## monoclinic La₄AuC (#15)
r2SCAN results
mean Bader basin volume (La): 29.8 Å³
mean Bader basin volume (Au): 38.8 Å³
mean Bader basin volume (C): 18.4 Å³

## orthorhombic ZrPtSi₂ (#63)
r2SCAN results
mean Bader basin volume (Zr): 14.5 Å³
mean Bader basin volume (Pt): 25.2 Å³
mean Bader basin volume (Si): 13.0 Å³

## Na2Co2B12O21 (C2/c)
r2SCAN+U results
mean Bader basin volume (Na): 9.2 Å³
mean Bader basin volume (Co): 9.5 Å³
mean Bader basin volume (B): 1.4 Å³
mean Bader basin volume (O): 14.2 Å³

## Li5ScCl8 (Cmmm)
r2SCAN results
mean Bader basin volume (Li): 3.7 Å³
mean Bader basin volume (Sc): 9.4 Å³
mean Bader basin volume (Cl): 30.9 Å³

## Ca3AcTi4O12 (Pm)
r2SCAN+U results
mean Bader basin volume (Ca): 11.7 Å³
mean Bader basin volume (Ac): 19.0 Å³
mean Bader basin volume (Ti): 6.9 Å³
mean Bader basin volume (O): 12.7 Å³

## triclinic C₇H₁₇Cl₃NOTa (#2)
r2SCAN+rVV10 results
mean Bader basin volume (N): 11.9 Å³
mean Bader basin volume (H): 7.0 Å³
mean Bader basin volume (Ta): 10.8 Å³
mean Bader basin volume (C): 8.9 Å³
mean Bader basin volume (O): 13.0 Å³
mean Bader basin volume (Cl): 30.8 Å³

## triclinic RbPuF₅ (#2)
r2SCAN+U results
mean Bader basin volume (Rb): 25.7 Å³
mean Bader basin volume (Pu): 15.2 Å³
mean Bader basin volume (F): 14.9 Å³

## tetragonal LaAg₂PuO₂Te₂ (#99)
r2SCAN results
mean Bader basin volume (Ag): 19.9 Å³
mean Bader basin volume (La): 20.1 Å³
mean Bader basin volume (Pu): 20.2 Å³
mean Bader basin volume (O): 13.2 Å³
mean Bader basin volume (Te): 34.2 Å³